First-principles data

At the GGA-PBEsol level, Zn3Ag3PdCo2Sc3 (space group Imm2, #44) shows an energy of formation of -0.26 eV/atom. According to optB88-vdW, NbO2F (space group Cc) has a highest zone-centre vibration of the computed cell of 940.6 cm⁻¹. At the HSE06 level, Ca2LaNbO6 (space group R-3) shows a theoretical band gap of 4.92 eV. According to HSE06, Al2SrS4 (space group I422, #97) has a theoretical smallest direct gap of 5.033 eV.